DFT results

When the reaction Ru(PhEt)(Et-chd) → Ru(PhEt)* + Et-chd (Ru(PhEt)(Et-chd) = (1-ethyl-1,4-cyclohexadiene)(ethylbenzene)ruthenium) on silicon (100) surface, 2×1 dimer reconstruction, with one chlorine atom on each dimer atom (1.18 nm² slab cell, gas phase at 10 Pa) is calculated with transition-state theory on r²SCAN+rVV10 (remark: this method missed its lab check on sticking probabilities; a lower path may exist; a spin crossing wasn't calculated; an electron probably moves on adsorption; crowded by its periodic images), the Arrhenius activation energy of the reaction from the adsorbed state at 250 °C is 1.90 eV, the log10 of the forward prefactor in s⁻¹ at 250 °C, with the adsorbed state as the initial state is 13.9 and the log10 of the forward rate constant from the adsorbed state (s⁻¹) at 250 °C is -4.4.